Computed values

| crystal | space group | method | formation energy from the elements [eV atom⁻¹] |
|---|---|---|---|
| Sr5Cd12SnAs12 | P-31m | r²SCAN+rVV10 | -0.7 |